Task: estimate the PBE+D3(BJ)+SOC result for a (110) slab of LiI (thickness ≈ 11 Å).
Answer: electron affinity (EA) 1.85 eV

Task: estimate the DFT (LDA) result for a sheet of 2H-WSSe [P63mc] (2 layers) (remark: doubtful).
Answer: electron affinity (EA) 3.65 eV

Task: estimate the rSCAN result for the (0001) surface of In2S3 [R-3c] (11.7 Å film).
Answer: electron affinity (EA) 5.96 eV

Q: What does DFT-PBEsol give for the WZ AlAs(11-20) surface (10.0 Å slab)?
A: The electron affinity (EA) is 3.98 eV.
In experiments on AlAs (F-43m), the electron affinity is 3.5 eV (approximate value).

Q: What does DFT-PBE give for a (10-10) slab of InAs (t ≈ 8 Å, outermost As atoms replaced with P)?
A: The electron affinity (EA) is 4.30 eV.

Q: What does DFT-r2SCAN give for the half-Heusler ScNiSb(110) surface (4.3 Å slab)?
A: The electron affinity (EA) is 3.40 eV.

Q: What does HSE06@PBE give for the 6H-ZnS(10-10) surface (7.8 Å slab)?
A: The electron affinity (EA) is 3.89 eV.
In experiments on ZnS (cubic, F-43m), the electron affinity is 3.9 eV (298 K).

Q: What does DFT-PBEsol give for the Sc5InN6(100) surface [C2/m, monoclinic] (9.5 Å slab)?
A: The electron affinity (EA) is 3.03 eV.

Task: estimate the DFT-HSE06 result for the (11-20) surface of PbCdSeTe [R3m] (4.4 Å film).
Answer: electron affinity (EA) 2.98 eV

Q: What does DFT-PBE give for the ordered Cd0.2Hg0.2Zn0.6S(11-20) surface [R3m, rhombohedral] (7.8 Å slab)?
A: The electron affinity (EA) is 3.87 eV.

Q: What does r2SCAN+D3(BJ) give for an isolated sheet of ordered Hf0.5Zr0.5Se2 [C2/m, monoclinic] (1 monolayer)?
A: The electron affinity (EA) is 5.08 eV.

Q: What does PBE+D3(BJ) give for the norsethite BaMgC2O6(11-20) surface [R-3m, rhombohedral] (7.6 Å slab)?
A: The electron affinity (EA) is 2.56 eV.

Q: What does DFT-PBE give for the w-AlN(10-10) surface (8.1 Å slab)?
A: The electron affinity (EA) is 3.10 eV.
Measurements on AlN (wurtzite, P63mc) find an electron affinity of 1.9 eV (298 K).

Q: What does PBE+D3 give for an isolated sheet of BiSb3Te6 [Cm, monoclinic] (3L) (remark: doubtful)?
A: The electron affinity (EA) is 4.34 eV.

Q: What does PBE+D3(BJ) give for the ordered Ga0.5Al0.5Sb(11-20) surface [R3m, rhombohedral] (4.3 Å slab)?
A: The electron affinity (EA) is 3.76 eV.

Q: What does WC give for the (110) surface of CuTlSe2 [I-42d] (8.3 Å film)?
A: The electron affinity (EA) is 4.84 eV.

Q: What does DFT (LDA) give for the (010) surface of Zn4S2SeTe [Cm] (4.0 Å film)?
A: The electron affinity (EA) is 3.33 eV.

Q: What does DFT-PBE give for the MgSnO2(010) surface [P2_1/m, monoclinic] (5.3 Å slab)?
A: The electron affinity (EA) is 2.93 eV.

Q: What does DFT-HSE06 give for an isolated sheet of ordered In0.75Ga0.25Se0.25S0.75 (remark: doubtful)?
A: The electron affinity (EA) is 4.00 eV.

Q: What does DFT (LDA) give for the YNbO4(001) surface [P2/c, monoclinic] (5.3 Å slab)?
A: The electron affinity (EA) is 3.80 eV.

Q: What does AM05 give for the NbSiC2(11-20) surface [R3m, rhombohedral] (6.4 Å slab)?
A: The electron affinity (EA) is 3.86 eV.

Q: What does DFT-r2SCAN give for the ordered Ge0.25Si0.75(11-20) surface [P3m1, trigonal] (H-terminated 7.7 Å slab)?
A: The electron affinity (EA) is 3.07 eV.

Task: estimate the PBE+D3 result for the Si3GeSn2(11-20) surface [P3m1, trigonal] (H-terminated 4.1 Å slab).
Answer: electron affinity (EA) 3.00 eV

Task: estimate the DFT-HSE06 result for the KMo3S3(0001) surface [P6_3/m, hexagonal] (4.4 Å slab).
Answer: electron affinity (EA) 3.69 eV

Task: estimate the AM05 result for the SbAs(11-20) surface [R3m, rhombohedral] (8.1 Å slab).
Answer: electron affinity (EA) 4.38 eV

Task: estimate the HSE06@PBE result for the (0001) surface of β-Si3N4 [P63/m] (4.4 Å film).
Answer: electron affinity (EA) 4.08 eV
In the lab, Si3N4 (amorphous) shows an electron affinity of 2 eV.

Q: What does DFT-r2SCAN give for the Ge2SiC(11-20) surface [P3m1, trigonal] (8.8 Å slab)?
A: The electron affinity (EA) is 4.49 eV.

Q: What does DFT-PBE give for the ordered ZnS0.4Se0.4Te0.2(100) surface [I-4m2, tetragonal] (8.1 Å slab)?
A: The electron affinity (EA) is 3.78 eV.

Task: estimate the HSE06@PBE result for an isolated sheet of BiSbSe2Te [R3m, rhombohedral] (3L).
Answer: electron affinity (EA) 4.56 eV

Task: estimate the DFT (LDA) result for an isolated sheet of ScAlSe3 [P3m1, trigonal] (1 monolayer) (remark: doubtful).
Answer: electron affinity (EA) 3.40 eV

Task: estimate the DFT-PBEsol result for the rock-salt ScP(110) surface (3.7 Å slab).
Answer: electron affinity (EA) 4.01 eV

Task: estimate the DFT-HSE06 result for the (001) face of altaite (PbTe) (9.8 Å slab).
Answer: electron affinity (EA) 3.62 eV
In experiments on PbTe (cubic, Fm-3m), the electron affinity is 4.6 eV (298 K).